rearranged form of fluorinated α-Al2O3(1-102), with terminal F and bridging F, after replacing 2.5 O per nm² by 2 F each, 1.22 nm^2 surface supercell | RPBE//r2SCAN+rVV10 (remark: a rebuilt layer, which a real surface needn't reach) | E_vac(modified) − E_vac(unmodified), each relative to the potential deep in the slab: 0.84 eV
Ni3Si in Pm-3m, Ca migration by the vacancy mechanism, on Ni's site, paired with a vacancy of Ni | optB86b-vdW on r2SCAN geometries (remark: the same calculation in r2SCAN missed its lab check) | activation energy of diffusion at a fixed vacancy concentration: 0.59 eV
interstitial O near the interface of amorphous HfO2 on amorphous InGaZnO4, 0.8 Å into the amorphous HfO2 from interface 2, bonded to 1 Hf + 1 In + 1 O at charge 0, bonded to 3 Hf + 1 In at charge -2 | HSE06 (remark: one site in one model; shallow levels aren't counted) | q(E_F = E_VBM), a-InGaZnO4: 0.00 e | q(E_F = E_CBM), a-InGaZnO4: -2 e
Ru(CO)4 adsorbate on the Al/Ru-terminated RuAl(110) facet | r2SCAN+rVV10//rev-vdW-DF2 (remark: the same calculation in rev-vdW-DF2 missed its lab check; a bond is so stretched that an adsorbate may be little more than its pieces; a ligand is bound by another atom than usual; the slab's lower magnetic state isn't used) | binding energy to the surface (negative if bound): -6.19 eV | formation energy referenced to solid Ru and gas-phase CH4, H2O and H2: 4.04 eV
β-Ga2O3, H interstitial complexed with a Fe-on-Ga substitution, lowest-energy structure taken separately for each charge | HSE06 (remark: the pair may not be bound; the supercell may bias an open shell's anisotropy; not checked against measurements) | thermodynamic transition level ε(+2/+1) relative to the valence band maximum at a hydrostatic volumetric strain of -1.5%: 0.347 eV | thermodynamic transition level ε(+2/+1) relative to the valence band maximum at a hydrostatic volumetric strain of +1.5%: 0.281 eV | Fermi level above E_V at which the stable charge state changes between +2 and +1, with -2% biaxial strain in the (001) plane: 0.425 eV | Fermi level above E_V at which the stable charge state changes between +2 and +1, with +2% biaxial strain in the (001) plane: 0.138 eV | (+2/+1) charge transition level above the VBM at -1% strain under uniaxial stress along [100]: 0.299 eV | (+2/+1) charge transition level above the VBM at +1% strain under uniaxial stress along [100]: 0.326 eV
Ru(0001)-(2×2)-O (hcp hollow, 1/4 ML), band of the Si-O stretch of O bonded to three Ru and Si (mixed with the symmetric Ru-O stretch of O bonded to three Ru and Si; one mode per cell) at the reacting site after the step SiMe3(NMe2) → SiMe3* + NMe2*, supercell cross-section 1.0 nm² | PBEsol (remark: such values missed their lab check in r2SCAN+rVV10; the product may have lower forms) | ω_harm: 781 1/cm
monoclinic HfO2(-111), OH-terminated with 2.3 terminal and 2.3 bridging groups per nm², where F substitutes for OH at 4.6 per nm², recoil ejection of HfF from the surface, HfF (bridging ligands included) given a 19.54 eV kick normal to and out of the surface, 5 Hf-O, 1 Hf-F and 1 F-Hf bonds to the surface, Hf lying 1.19 Å below the top atom, 1.31 nm² lateral cell, 0 K, one MD run, desorbing fragment = kicked atoms with retained ligands, minus any that broke loose | r2SCAN molecular dynamics (remark: may be off, as the trajectory didn't conserve energy well) | fragment magnetic moment from atomic-sphere integration, t = 13.5 fs: 0.00 μ_B | fragment magnetic moment from atomic-sphere integration, t = 24.76 fs: 0.00 μ_B | fragment magnetic moment from atomic-sphere integration, t = 39.91 fs: 0.00 μ_B | fragment magnetic moment from atomic-sphere integration, t = 57.35 fs: 0.00 μ_B | fragment magnetic moment from atomic-sphere integration, t = 78.63 fs: 0.00 μ_B | fragment magnetic moment from atomic-sphere integration, t = 112.2 fs: 0.00 μ_B
Ge(100)-(2×1), with one OH and one H on each dimer, and every OH on the same side of the row, adsorbed product of the step O-H* + Ti(NMe2)4 → O-Ti(NMe2)3* + HNMe2, coverage 0.78 per nm² | r2SCAN on r2SCAN+rVV10 geometries (remark: the product may have lower forms) | change in vacuum level on adsorption (after minus before): -0.48 eV
V_O near the interface of orthorhombic Hf0.5Zr0.5O2 with its (100) face on amorphous Al2O3, interface 1, 5.9 Å deep in orthorhombic Hf0.5Zr0.5O2, 1 bonds to Hf and 2 to Zr | HSE06 (remark: one site in one model; this method missed its lab check) | effective correlation energy U (negative for negative-U behavior), charge state 0: 0.96 eV | effective correlation energy U (negative for negative-U behavior), charge state -1: -0.12 eV
second saddle point along the reaction path for Mo–O bond rupture by H3PO4 in water-solvated MoO2(OH)-OMoO2OH (cluster model for MoO3), 3 further explicit waters, etchant at 1 mol/L, a path on which the metal first binds the new group; at this point: Mo-O breaks | B3LYP-D4/C-PCM | abs(ν_imag): 72 1/cm
α-cristobalite SiO2(101) with 4.9 single silanols per nm², band of the symmetric N-C stretch of CH3 bonded to N (mixed with the torsion of OH bonded to Si; Si-O stretch of OH bonded to Si; the lower in wavenumber of 2 such; one mode per cell) at the reacting site after the step O-H* + SiMe2(NMe2)2 → O-SiMe(NMe2)2* + CH4, 1.6 nm² cell | r2SCAN+rVV10 (remark: such values missed their lab check in r2SCAN+rVV10; the product may have lower forms) | ω_harm: 950 1/cm
2H-WSe2, W vacancy complexed with a P-on-Se substitution, 2H polytype, at the measured lattice, charge -1, Cs symmetry, local vibrational mode: the highest of 2 | r2SCAN (remark: the ground state's spin is unsure) | fraction of the mode's kinetic energy localized on the defect's P atom: 0.82 | kinetic energy fraction of the mode localized on a Se neighbor at 2.33 Å from the defect P: 0.09 | mode KE fraction on one W at 2.42 Å from defect P (higher of 2 values): 0.05 | lesser of the fractional contributions to the mode kinetic energy from the 2 W neighbours 2.42 Å away from the P of the defect: 0.04 | inclination to the c axis of the motion of the phosphorus atom in the defect: 34 degrees
amorphous Ga-Zn-O with Ga:Zn = 2:1, O atom (bonded to 2 Ga and 1 Zn; 2.75 Å from the defect) (the lower in coupling of 2 such) at an O vacancy (charge 0; the missing O was bonded to 3 Ga; nearest metals Ga at 1.4 Å, Ga at 1.6 Å, Ga at 2.0 Å, Zn at 3.4 Å and Ga at 3.5 Å) | r2SCAN (remark: such values missed their lab check; a learned potential made the glass) | C_Q(¹⁷O): 4.87 MHz | quadrupole asymmetry parameter η: 0.54
the gas-phase dissociative electron attachment e⁻ + WFCl5 → WCl5⁻ + F | CCSD(T)//ωB97X-D3(BJ) (remark: not checked against measurements; some of this molecule's thresholds have a large triples correction) | thermochemical threshold E_th(0 K): 0.28 eV
amorphous Ga-Zn oxide (Ga:Zn = 1:2), H atom (neighbours Ga at 1.60 Å (which has 3 O), Zn at 1.82 Å (3 O); nearest O at 2.64 and 2.66 Å) at an O vacancy holding one H (charge 0; as H on metal; the missing O was bonded to 2 Ga and 1 Zn; nearest metals Zn at 1.6 Å, Ga at 2.0 Å, Ga at 2.6 Å, Ga at 3.2 Å and Zn at 3.2 Å) | r2SCAN (remark: a learned potential made the glass; it may ionize in a larger cell; this form is never the stable one in HSE06) | atomic s spin population ρ_s in the PAW sphere: 0.002 electrons
zinc-blende CdTe in F-43m, Mo on Cd's site, net spin 3 μB at charge +1 and 4 μB at charge 0 | HSE06 (remark: such barriers missed their lab check, and real ones can be far lower) | Marcus barrier for conduction-band electron capture by the +1 charge state: 0.09 eV | E_b (Marcus), hole capture, q = 0: 0.28 eV